When Cu$_5$Pt$_6$Ti (Cmmm, No. 65) is calculated with r²SCAN, the Ti 3d orbital occupancy per atom is 2.8, the E$_F$-referenced center of mass of the occupied Ti 3d partial DOS is -3.16 eV, the Pt 5d orbital occupancy per atom is 9.1, the E$_F$-referenced center of mass of the occupied Pt 5d partial DOS is -3.41 eV, the Cu 3d orbital occupancy per atom is 9.7 and the E$_F$-referenced center of mass of the occupied Cu 3d partial DOS is -2.50 eV. When ZnTl$_3$Rb$_3$Cl$_8$ (R$\bar{3}$m, No. 166) is calculated with r2SCAN+rVV10, the Rb 4p orbital occupancy per atom is 6.0, the occupied Rb 4p band center relative to the valence band maximum is -9.21 eV, the Tl 6s orbital occupancy per atom is 1.9, the occupied Tl 6s band center relative to the valence band maximum is -2.97 eV, the Tl 6p orbital occupancy per atom is 0.7 and the Zn 3d orbital occupancy per atom is 10. When CoFe$_3$V (P2$_1$/m, No. 11) is calculated with r²SCAN, the V 3d orbital occupancy per atom is 4.0, the E$_F$-referenced center of mass of the occupied V 3d partial DOS is -2.41 eV, the Fe 3d orbital occupancy per atom is 6.7, the E$_F$-referenced center of mass of the occupied Fe 3d partial DOS is -2.94 eV, the Co 3d orbital occupancy per atom is 7.7 and the E$_F$-referenced center of mass of the occupied Co 3d partial DOS is -2.95 eV. We ran r2SCAN+rVV10 on InScS$_3$ (Cmc2$_1$, No. 36) and found that its Sc 3d orbital occupancy per atom is 1.5, its In 5s orbital occupancy per atom is 0.9, its occupied In 5s band center relative to the valence band maximum is -6.41 eV, its In 5p orbital occupancy per atom is 1.5, its S 3p orbital occupancy per atom is 4.7 and its occupied S 3p band center relative to the valence band maximum is -2.20 eV. We ran r²SCAN on Ru$_2$MnAs (Fm$\bar{3}$m, No. 225) and found that its As 4p orbital occupancy per atom is 3.4 and its E$_F$-referenced center of mass of the occupied As 4p partial DOS is -5.92 eV. When Y2Fe3Co (R-3m) is calculated with r²SCAN, the Y 4d orbital occupancy per atom is 2.4, the E$_F$-referenced center of mass of the occupied Y 4d partial DOS is -2.00 eV, the Fe 3d orbital occupancy per atom is 6.7, the E$_F$-referenced center of mass of the occupied Fe 3d partial DOS is -2.43 eV, the Co 3d orbital occupancy per atom is 7.8 and the E$_F$-referenced center of mass of the occupied Co 3d partial DOS is -2.14 eV. We ran r²SCAN on Ga$_4$Ag$_5$Mg$_2$ (P$\bar{1}$, No. 2) and found that its Ag 4d orbital occupancy per atom is 9.8, its E$_F$-referenced center of mass of the occupied Ag 4d partial DOS is -5.35 eV, its Ga 4s orbital occupancy per atom is 1.3, its E$_F$-referenced center of mass of the occupied Ga 4s partial DOS is -6.63 eV, its Ga 4p orbital occupancy per atom is 2.7 and its E$_F$-referenced center of mass of the occupied Ga 4p partial DOS is -3.56 eV. When Cs3Y3PuO8 (R-3m) is calculated with r2SCAN+U, the Cs 5p orbital occupancy per atom is 5.9, the occupied Cs 5p band center relative to the valence band maximum is -8.76 eV, the Y 4d orbital occupancy per atom is 1.2, the occupied Y 4d band center relative to the valence band maximum is -2.77 eV, the Pu 6d orbital occupancy per atom is 1.5 and the occupied Pu 6d band center relative to the valence band maximum is -3.23 eV. We ran r2SCAN+U on Cu$_2$Ba$_2$Te$_4$O$_{11}$Br$_2$ (P$\bar{1}$, No. 2) and found that its Ba 5p orbital occupancy per atom is 6.0, its occupied Ba 5p band center relative to the valence band maximum is -11.10 eV, its Cu 3d orbital occupancy per atom is 9.2, its occupied Cu 3d band center relative to the valence band maximum is -3.95 eV, its Te 5s orbital occupancy per atom is 1.3 and its occupied Te 5s band center relative to the valence band maximum is -8.76 eV. When AlBiBa$_2$Se$_5$ (Cmc2$_1$, No. 36) is calculated with r2SCAN+rVV10, the Se 4p orbital occupancy per atom is 4.9 and the occupied Se 4p band center relative to the valence band maximum is -1.68 eV. We ran r2SCAN+rVV10 on Mo$_2$WTe$_4$Se$_2$ (P3m1, No. 156) and found that its W 5d orbital occupancy per atom is 5.2, its occupied W 5d band center relative to the valence band maximum is -2.42 eV, its Mo 4d orbital occupancy per atom is 5.3, its occupied Mo 4d band center relative to the valence band maximum is -2.79 eV, its Te 5s orbital occupancy per atom is 1.8 and its occupied Te 5s band center relative to the valence band maximum is -11.38 eV. We ran r²SCAN on Zn$_8$Cu$_2$Mn (P$\bar{1}$, No. 2) and found that its Mn 3d orbital occupancy per atom is 5.9, its E$_F$-referenced center of mass of the occupied Mn 3d partial DOS is -2.97 eV, its Cu 3d orbital occupancy per atom is 9.8, its E$_F$-referenced center of mass of the occupied Cu 3d partial DOS is -3.53 eV, its Zn 3d orbital occupancy per atom is 10 and its E$_F$-referenced center of mass of the occupied Zn 3d partial DOS is -7.94 eV. When monoclinic CH3CoNa3O7P2 (P2_1/m) is calculated with r2SCAN+rVV10, the P 3p orbital occupancy per atom is 1.2, the occupied P 3p band center relative to the valence band maximum is -6.97 eV, the O 2p orbital occupancy per atom is 5.1 and the occupied O 2p band center relative to the valence band maximum is -4.68 eV. We ran r²SCAN on AlZnFe$_7$Zr$_3$ (R3m, No. 160) and found that its Al 3p orbital occupancy per atom is 2.5 and its E$_F$-referenced center of mass of the occupied Al 3p partial DOS is -3.30 eV. When C$_{16}$H$_{13}$BrO$_4$ (P$\bar{1}$, No. 2) is calculated with r2SCAN+rVV10, the Br 4p orbital occupancy per atom is 5.0 and the occupied Br 4p band center relative to the valence band maximum is -2.46 eV. When LiLa2InS5 (Cmc21) is calculated with r²SCAN, the S 3p orbital occupancy per atom is 4.8 and the occupied S 3p band center relative to the valence band maximum is -1.94 eV.